First-principles data

At the optB88-vdW//rev-vdW-DF2 level, the surface reaction H₂O(ads) + F(ads) → HF(ads) + OH(ads) on Ru(0001) bearing 11.8 preadsorbed F per nm² (periodic surface cell of 1.02 square nanometres) (remark: the same calculation in rev-vdW-DF2 missed its lab check on clean surfaces' barriers; an adsorbed state may be short-lived) shows a reverse barrier referenced to the products adsorbed separately of 0.54 eV. According to r2SCAN, Ni substituting for Si at the coherent interface of C54 TiSi2(001) with O-terminated α-quartz SiO2(0001) (one solute atom per 0.59 nm², matched at 1:1 surface cells, rotated by 0.1°, SiO2 strained by -2.9% and -3.4%, with a the shortest axis and c the longest) (remark: not checked against measurements; an idealized interface, with no sites tried inside the SiO2; the host has moments that may be an artifact; the conductor would break within itself first; the fracture surfaces are metastable; the bare oxygen-rich face may have a lower form) has an E_seg,FS (substitutional site in bulk TiSi₂, solute on the TiSi₂ fracture surface, negative if favourable) of -1.77 eV. At the rev-vdW-DF2 on r2SCAN+rVV10 geometries level, the reaction Si-O + H2 → Si-H + H-O of one molecule with one Si-O bond in a-ZrSiO₄ (one scissile bond of 1.67 Å chosen for a low-energy product, 4 O around the attacked Si, 1 Si and 2 Zr around the leaving O at 98° and 105° to the scissile bond) (remark: the same calculation in r2SCAN+rVV10 missed its lab check on reaction energies; a learned potential made the glass; the search is unsure in glasses with a metal) shows an energy change on reaction, starting from the free gas and the gas-free glass (negative when favoured) of 0.52 eV. According to LAK on r2SCAN geometries, an In atom (bonded to 6 O; 3.84 Å from the defect) at interstitial H (charge +1; as a hydroxyl; nearest metals Zn at 2.4 Å, Zn at 2.4 Å, Zn at 2.5 Å, Zn at 2.6 Å and Zn at 2.7 Å) in amorphous In-Zn mixed oxide with a molar In-to-Zn ratio of 1:5 (remark: such values missed their lab check, which had only other elements; a learned potential made the glass; includes a lasting rearrangement of the glass) has a ¹¹⁵In NMR quadrupolar coupling parameter C_Q of 78 MHz. According to PBE0-D3(BJ), the gas-phase reaction CH2CHNCCH2 → CH2CNH + C2H2 (remark: the same calculation in ωB97M-V missed its lab check on main-group barriers) has a ΔH‡_298 (single step) of 358.9 kJ/mol and an activation entropy at 298 K and 1 bar (one step) of 23 J/(mol K). According to harmonic transition-state theory on r2SCAN+rVV10//rev-vdW-DF2, Si₂H₆_ads + I_ads → SiH₃SiH₂_ads + HI_ads on the Si-terminated tetragonal MoSi₂(112) surface pre-covered by 5.6 iodine atoms per square nanometre (periodic surface cell of 1.24 square nanometres) (remark: the same calculation in rev-vdW-DF2 missed its lab check on clean surfaces' barriers; the surface itself rearranges; the layer rearranges into a higher form than its reference, and a lower one may exist; the search may have missed a lower arrangement of the layer) has a log10 k_fwd (s⁻¹ per site, unit coverages) at 200 °C of -1.5, a log10 k_fwd (s⁻¹ per site, unit coverages) at 300 °C of 0.9, a log10 k_fwd (s⁻¹ per site, unit coverages) at 400 °C of 2.5 and a log10 of the reverse rate coefficient in s⁻¹ per surface site at 300 °C, for unit coverages of the reacting species of 3.8. At the r2SCAN on HSE06 geometries level, As on Si's site next to Ga on Si's site in alpha-quartz SiO2 (P3221) (charge -1, spin 1/2, about C1 symmetry, nucleus: O with 1 Si at 1.62 Å and 1 As at 1.84 Å, 1.84 Å from the atom with the most spin) (remark: this charge is never the stable one) shows a quadrupolar coupling constant χ of oxygen-17 of -5.52 MHz and an atomic spin population (Voronoi partitioning) of 0.236 electrons. According to r2SCAN+rVV10, initially bare bixbyite In2O3(111), after replacing 5.1 O per nm² by 2 F each (1.78 nm² cell) (remark: a rebuilt layer, which a real surface needn't reach) has an avg. Bader partial charge prior to modification, surface In binding 2 added F of 1.91 e, a ⟨q_Bader⟩ after modification, surface In coordinated by 2 added F of 2.02 e, an average initial length of the In–O back bonds left unbroken by the modification, for surface In atoms that bond to 2 added F of 2.176 Å and an average backbond length to O after the modification for surface In bound to 2 of the added F (intact backbonds only) of 2.175 Å.